Calculated properties

At the DFT-PBEsol level, the (10-10) surface of Zr2InC MAX phase (P63/mmc) (11.5 Å film) shows a near-Fermi-level density of states (DOS, window half-width ≈ 0.2 eV) of 0.582 states/eV per atom. At the DFT (LDA) level, a neutral Zn-on-Al antisite in ZnAl2O4 spinel (Fd-3m) (28-atom cell) (remark: doubtful: the moment doesn't fit the electron count, so bands are partly filled on this k-mesh) shows a total spin moment ms of the cell of 0.813 μB and a largest atomic spin magnetic moment of 0.109 μB. According to AM05, Al substituting for C in CSi7 (Pmm2) (1 in 4) (remark: doubtful: it includes the strain energy of another functional's geometry) has a substitution energy E_sub of -0.19 eV. At the DFT-PBE level, Hg2ZnTe3 (0 1 0) (Imm2, #44) (20.6 Å thin film) shows a specific surface energy of 0.12 J/m^2. At the DFT-PBEsol level, Ti2SiGe (P-6m2) (remark: doubtful) shows a near-Fermi-level density of states (DOS, window half-width ≈ 0.2 eV) of 0.494 states/eV per atom. According to GLLB-SC, cubic GaAs (1 1 0) (10.2 Å thin film) has a theoretical band gap of 1.60 eV. In experiments on bulk GaAs (F-43m), the band gap is 1.42 eV (300 K). At the DFT-PBEsol level, the (010) surface of Y2HfGeO7 (Cm) (9.3 Å film) shows an E_vac − E_CBM of 2.08 eV. At the PET-MAD-S 1.6 (machine-learned potential) level, TaGe2 (P6_222, #180) shows a stiffness matrix element C44 of 112.9 GPa. At the DFT (LDA) level, NbP2 (1 0 0) (C2/m, #12) (3.9 Å thin film) shows a vacuum work function of 4.44 eV. At the r2SCAN+D3(BJ) level, a neutral Te-site vacancy (6-fold site) in a sheet of Sb4S3SeTe2 (cell size N_atoms = 20) (remark: doubtful) shows a vacuum work function of 4.59 eV. According to PET-OMat-S+D3(BJ) (machine-learned potential), In at the Sn position in SnSiO4 (Cmmm, #65) (substitution level 1/4) has a substitution energy E_sub of 2.07 eV. At the DFT (LDA) level, PbSiGe2 (11-20) (R3m, #160) (8.3 Å thin film) (remark: doubtful) shows a near-Fermi-level density of states (DOS, window half-width ≈ 0.2 eV) of 0.203 states/eV per atom. According to DFT-PBE, Ru2NiAl3 (Cmmm) has a near-Fermi-level density of states (DOS, window half-width ≈ 0.4 eV) of 0.308 states/eV per atom. At the PET-OMat-S (machine-learned potential) level, a neutral B vacancy in AlB2-type MnB2 (P6/mmm) (24-atom cell, Mn-rich) shows a defect formation enthalpy ΔHf of -0.03 eV. At the DFT-PBE level, Ca2Cd2SbAsI2 (Fmm2, #42) shows a crystallographic density Dx of 3.700 g/cm³, an average distance from each atom to its closest neighbor of 2.804 Å, an a of 9.630 Å, a b of 10.37 Å, a lattice constant c of 13.59 Å and a mean As–neighbor distance (4 nearest neighbors) of 2.721 Å. At the DFT-PBE level, Ge at the Al position in TlAlF4 (I4/mcm, #140) (substitution level 1/4) shows an a of 5.301 Å, a lattice constant c of 13.16 Å, a doped-site bond distance d_avg, averaged over the 6 nearest neighbours of 1.995 Å and a change in cell volume per atom of 5.734 %.